Calculated properties

HBr on unpassivated NiSi(010) in Pnma notation (short axis = b), non-dissociative adsorption, θ = 0.89 nm⁻²; r²SCAN+rVV10 (remark: the thin slab distorts; the surface is metastable, as it has a lower form; at best metastable, as a reacted form is lower in r2SCAN+rVV10); deformation energy of the surface: 0.06 eV; deformation energy of the adsorbate: 0.00 eV; interaction energy of the deformed adsorbate and surface: -0.49 eV; nonlocal dispersion term of the adsorption energy: -0.18 eV; zero-point energy change on adsorption: 0.03 eV; highest harmonic wavenumber of the adsorbate: 2484 cm-1
Co(EtCp)2 adsorbed on Si-terminated CoSi2(111); rev-vdW-DF2; longest C-C bond length within the adsorbate: 1.54 Å; longest Co-C bond length within the adsorbate: 2.07 Å
amorphous InGaZnO4 with a low mass density of 5.53 g cm⁻³, In atom (neighbours O at 2.05, 2.07, 2.18, 2.19 and 2.23 Å; nearest metal In at 3.14 Å; 2.35 Å from the defect) at an O vacancy (charge +2; the missing O was bonded to 3 In; nearest metals In at 2.3 Å, In at 2.4 Å, In at 3.0 Å, Ga at 3.5 Å and In at 3.6 Å); LAK ΔSCF on r²SCAN geometries (remark: not checked against measurements; a learned potential made the glass; includes a lasting rearrangement of the glass; without the cell's charged background, about 0.2 eV higher per unit of positive charge); core-level In 3d binding-energy shift (relative to its element's mean in the defect-free film): 0.09 eV
an intermediate of the gas-phase ligand exchange ZnCl2 + Al(C2H5)3 → Zn(C2H5)Cl + Al(C2H5)2Cl, singlet, with both the old and the new bonds; ωB97X-D3(BJ); Al-Cl distance (bond that the reaction forms): 2.29 Å; Al-Cl Mayer bond order (bond that the reaction forms): 0.57
a single Ta adatom on bare TaC(100); RPBE (remark: the same calculation in r2SCAN+rVV10 missed its lab check on metal adatoms); adsorption energy from the free atom (negative if bound): -4.655 eV
gas-phase dissociation Si(nPr)Cl⁺ → SiCl + nPr⁺ (rearranged); ωB97M-V//ωB97X-D3(BJ) (remark: not checked against measurements); dissociation energy at 0 K: 1.93 eV
2H-tungsten diselenide (P6_3/mmc), tantalum interstitial (Ta_i); r²SCAN+rVV10 with HSE06 band edges (remark: a lower state may be missing; such peaks were too low in GaN); emission peak if radiative (hole capture at charge +1): 1.20 eV
O-site-doped ZnO (P63mc, [Br]/([Br]+[O]) = 2.78%, N_Br = 1.2×10²¹ cm⁻³), periodic neutral impurities, r2SCAN lattice of the undoped host, spin-orbit coupling neglected; HSE06 on r²SCAN geometries (remark: not checked against measurements); shift of the valence band edge on doping (aligned at the host's cores): -0.004 eV; spectral weight kept by the valence band edge: 93 %; share of the valence band edge on Br: 0.7 %; shift of the conduction band edge on doping (aligned at the host's cores): -0.108 eV; spectral weight kept by the conduction band edge: 97 %; share of the conduction band edge on Br: 1.0 %
cleavage of hydrogen from surface-bound CH3CCH, with CH3CC and H both staying adsorbed, on Al3Ta(110) terminated by aluminum; harmonic transition-state theory on optB88-vdW//rev-vdW-DF2 (remark: the same calculation in rev-vdW-DF2 missed its lab check on barriers); log10 of the forward rate constant in s⁻¹ (200 °C): 0.9; log10 of the forward rate constant in s⁻¹ (300 °C): 3.2; log10 of the forward rate constant in s⁻¹ (400 °C): 4.7; log10 of the backward rate constant in s⁻¹ (300 °C, per site at unit coverages): 7.2; log10 of the reaction probability per collision from the gas (300 °C): -0.3
zinc blende Al0.75Sc0.25N with La on 2.08% of the cation sites, stress-free, one quasi-random Al35Sc12LaN48 cell; GGA-PBEsol (remark: not checked against measurements); lattice constant a: 4.518 Å
ligand redistribution In(CH3)3(g) + SiH2I2(g) → In(CH3)2I(g) + SiH2ICH3(g); transition-state theory with Eckart tunneling on PW6B95-D3(BJ)//ωB97X-D3(BJ) (remark: not checked against measurements); log10 of the rate constant in cm³ molecule⁻¹ s⁻¹ (100 °C, high-pressure limit): -24.6; log10 of the rate constant in cm³ molecule⁻¹ s⁻¹ (200 °C, high-pressure limit): -22.7; log10 of the rate constant in cm³ molecule⁻¹ s⁻¹ (300 °C, high-pressure limit): -21.5; log10 of the rate constant in cm³ molecule⁻¹ s⁻¹ (400 °C, high-pressure limit): -20.6
Pca2_1 Hf0.5Zr0.5O2 (001) slab in vacuum (3 cation layers), polar c axis, layer-by-layer Hf/Zr ordering, OH⁻ and H⁺ adsorbed on the positive and negative faces respectively, each at 1 per 26 Å²; r²SCAN+rVV10 (remark: not checked against measurements); surface energy (mean of both faces, relative to the crystal and free H2O at 0 K): 1.47 J/m2; energy relative to the bulk monoclinic (P21/c) phase and free H2O at 0 K: 846.2 meV per cation; energy of the crystal that it was cut from relative to the bulk monoclinic (P21/c) phase: 39.3 meV per cation; energy change from the bare film (per pair of charges put on the faces, taking up H2O, negative if favorable): -3.560 eV
polar orthorhombic Hf0.5Zr0.5O2 (space group 29) with cation-site Mg at 3.12% and compensating O vacancies on 1.56% of the O sublattice, epitaxial constraint: polar phase (111), biaxial strain +2%, orientation of lowest energy for this phase, 1 SQS, Zr16Hf15MgO63; GGA-PBEsol (remark: not checked against measurements); energy relative to the polar Pca21 film: 0.0 meV per formula unit
a-Al2O3 on a-InGaZnO4, O vacancy with added 2 F (charge 0; 5.6 Å into the amorphous Al2O3 from the interface; nearest its centre are F at 1.4 Å, Al at 1.7 Å and O at 1.9 Å) in a stack; PBEsol on HSE06 geometries (remark: atoms' shifts narrowly missed their lab check; one small model of the interface); initial-state O 1s binding-energy shift caused by the defect (one atom 4.0 Å from the defect's centre, the lower in value of 2 sorts there): -0.03 eV; initial-state O 1s binding-energy shift caused by the defect (one atom 4.0 Å from the defect's centre, the higher in value of 2 sorts there): 0.11 eV; initial-state Al 2p binding-energy shift caused by the defect (one atom 4.4 Å from the defect's centre, the lower in value of 2 sorts there): 0.11 eV; initial-state Al 2p binding-energy shift caused by the defect (one atom 4.4 Å from the defect's centre, the higher in value of 2 sorts there): 0.30 eV; initial-state O 1s binding-energy shift caused by the defect (one atom 4.5 Å from the defect's centre): 0.02 eV; initial-state O 1s binding-energy shift caused by the defect (one atom 4.6 Å from the defect's centre): 0.06 eV
fluorite-type In2Pt; r²SCAN (remark: not checked against measurements); share of the projected density of states at the Fermi level (Pt s orbitals): 3 %; share of the projected density of states at the Fermi level (Pt p orbitals): 4 %; share of the projected density of states at the Fermi level (Pt d orbitals): 20 %; share of the projected density of states at the Fermi level (In s orbitals): 11 %; share of the projected density of states at the Fermi level (In p orbitals): 61 %; share of the projected density of states at the Fermi level (In d orbitals): 1 %
Al7ScN8 (Cm), carbon interstitial (C_i), atomically ordered alloy; HSE (remark: a lower state may be missing; this method missed its lab check on levels); zero phonon line (hole capture at charge 0): 2.81 eV; relaxation energy (hole capture at charge 0): 0.93 eV; mean phonon energy (hole capture at charge 0): 127 meV; lower bound on the Huang Rhys factor (hole capture at charge 0): 7.4; classical barrier to nonradiative capture (hole capture at charge 0): 0.94 eV; emission peak if radiative (hole capture at charge 0): 1.87 eV
gas-phase dissociative electron attachment e⁻ + V(vinyl)Cl3 → VCl3 + C2H3⁻; ωB97M-V//ωB97X-D3(BJ) (remark: not checked against measurements; unsure, as CCSD(T) disagrees); thermochemical threshold energy at 0 K: 1.27 eV
single Si adatom on Si(111), with one H on each top Si atom; GGA-PBEsol (remark: the same calculation in r2SCAN+rVV10 missed its lab check on barriers; it has partly or wholly broken a bond of the surface); hopping diffusion barrier in the easiest direction: 0.961 eV
perovskite (SrTiO3)_8 containing 4 Sr-site La and 4 Ti-site Sc, one quasirandom arrangement, vanishing stress tensor, sp. gr. P1, pseudocubic directions labeled so that a ≤ b ≤ c; GGA-PBEsol (remark: not checked against measurements); lattice constant a: 3.958 Å; lattice constant b: 3.962 Å; lattice constant c: 3.974 Å; volume per formula unit: 62.31 Å³; mean bond angle at the anions that join octahedra: 156.7 degrees; largest deviation of a cell angle from 90°: 0.2 degrees
amorphous TiO2 surface bearing 4.1 OH groups per nm², MoO2Cl2 adsorbed on a full inhibitor layer of 3-hexyne (bound by hexyne + H* → C6H11*; 2.7 per nm²), 1.46 nm² surface unit cell; transition-state theory on r²SCAN+rVV10 (remark: not checked against measurements; one patch of a glass that a learned potential made; with estimated vibrations); Arrhenius activation energy of molecular desorption (400 °C): 0.74 eV; log10 of the prefactor of molecular desorption in s⁻¹ (400 °C): 17.4; log10 of the rate constant of molecular desorption in s⁻¹ (250 °C): 10.2; log10 of the rate constant of molecular desorption in s⁻¹ (400 °C): 11.8; log10 of the rate constant of molecular desorption in s⁻¹ (550 °C): 12.8
amorphous 2:2:1 indium-gallium-zinc oxide, O atom (bonded to 2 In, 1 Ga and 1 Zn at 1.94 to 2.24 Å) (the 3rd highest in coupling of 3 such), defect-free, melt-quenched sample 1; r²SCAN with semicore states (remark: such values missed their lab check; a learned potential made the glass); quadrupole coupling C_Q of ¹⁷O: -1.09 MHz
the reaction chain-C6* → CCCC* + C2* on Si-terminated tetragonal MoSi2(112), chain-C6: a chain of bare carbon atoms; rev-vdW-DF2 (remark: not checked against measurements); reaction energy (each species adsorbed separately): 1.23 eV
AlN(0001) covered by 3/4 ML OH + 1/4 ML H2O at Al atop sites, band of the Al-O stretch of OH2 bonded to Al (mixed with the motion of the slab's own bonds; 2 modes per cell), 1.0 nm² supercell; r²SCAN+rVV10 (remark: the slab has an unscreened polarization field; noisy force constants); harmonic wavenumber (intensity-weighted mean): 606 cm-1; harmonic wavenumber with D in place of H: 588 cm-1
O vacancy with 2 added H near the a-SiO2/a-InGaZnO4 interface (model 2), 0.4 Å into the a-SiO2 from interface 1; HSE (remark: one site in one model; the passivant doesn't stay bonded at the defect; includes a wider rearrangement of the stack; an unsure charge correction; its depth differs with its charge; this method missed its lab check); transition level above valence band of amorphous InGaZnO4 (+4/+2): 1.77 eV